First-principles data

Al2Cd15Ca2Si6O32 (space group P-1, No. 2); DFT-r2SCAN; formation energy: -2.2 eV per atom
beta-tellurium dioxide, carriers: electrons; HSE06 with spin-orbit coupling where it matters, over all directions; electron effective mass: 0.51 electron masses